Simulation summary

When a neutral B interstitial in Ca3Pd2 (space group R-3) (30-atom cell) is calculated with r²SCAN, the mean density of states in a window of roughly ±0.4 eV centred on EF is 0.429 states/eV per atom.
When aluminum substituting for gallium (Al_{Ga}) (11-fold site) in Ga₆Pd₄Ca (space group P6̄m2) (5.56% Al-doped) is calculated with MS1, the mean density of states in a window of roughly ±0.4 eV centred on EF is 0.345 states/eV per atom.
We ran TASK on a neutral vacancy on the platinum sublattice (V_{Pt}) (5-fold site) in Al₄InPt₃Ca₂ (space group P4̄m2) (30-site supercell) and found that its mean density of states in a window of roughly ±0.4 eV centred on EF is 0.415 states/eV per atom.
When Nb₃Ta₂C₄ (space group C2/m) is calculated with PBEsol, the mean density of states in a window of roughly ±0.4 eV centred on EF is 0.326 states/eV per atom.
When neutral aluminum on the germanium site (Al_{Ge}) in Al₆CoGe₂ (space group P31m) (27-site supercell) is calculated with r²SCAN, the mean density of states in a window of roughly ±0.4 eV centred on EF is 0.236 states/eV per atom.
When a neutral vacancy on the titanium sublattice (V_{Ti}) in NbTi₄N₄ (space group I4/m) (36-site supercell) is calculated with HSE06, the mean density of states in a window of roughly ±0.4 eV centred on EF is 0.338 states/eV per atom.
When Ga₂Pt₂Ba (space group P4/nmm) is calculated with HISS, the mean density of states in a window of roughly ±0.4 eV centred on EF is 0.418 states/eV per atom.
We ran PBEsol on cadmium substituting for silver (Cd_{Ag}) in Sn₂Au₂CuAg (space group C2/m) (sublattice concentration 1/6) and found that its mean density of states in a window of roughly ±0.4 eV centred on EF is 0.318 states/eV per atom.
When a neutral vacancy on the ruthenium sublattice (V_{Ru}) in CoRuMoTi₃ (space group P4mm) (24-site supercell) is calculated with r2SCAN+rVV10, the mean density of states in a window of roughly ±0.4 eV centred on EF is 0.810 states/eV per atom, the spin polarisation near the Fermi level is 7.31 %, the total spin moment per cell is 2.77 Bohr magnetons and the largest single-site spin moment (m_max) is 1.264 Bohr magnetons.
When Y substituting for Sc (site 2 of 4) in Sc6CoAg2 (space group Amm2) (1 in 18) is calculated with r²SCAN (remark: doubtful: the cells may differ in a second way, such as a distortion that only some of them made, so their differences needn't come from the stated change), the mean density of states in a window of roughly ±0.4 eV centred on EF is 1.234 states/eV per atom.
We ran HSE06 on tin substituting for silicon (Sn_{Si}) (site 1 of 2) in Hf₅Si₄ (space group P4₁2₁2) (sublattice concentration 1/16) and found that its mean density of states in a window of roughly ±0.4 eV centred on EF is 0.407 states/eV per atom.
We ran BEEF-vdW on titanium substituting for hafnium (Ti_{Hf}) (next to 3 Al, 12 Mn and 1 Nb) in AlMn₈NbHf₂ (space group P3m1) (sublattice concentration 1/6) and found that its mean density of states in a window of roughly ±0.4 eV centred on EF is 1.220 states/eV per atom, its spin polarisation near the Fermi level is 4.78 %, its total spin moment per cell is 4.054 Bohr magnetons and its largest single-site spin moment (m_max) is 0.917 Bohr magnetons.